Compound, System, Theory, Remark, Film energy relative to the polar orthorhombic phase (Pca2_1) film [meV per formula unit]
Pbca-HfO2 (antipolar orthorhombic polymorph), "-3% biaxial strain relative to the polar phase's (101) plane, lowest-energy orientation for this phase", GGA-PBEsol, not checked against measurements, -30.9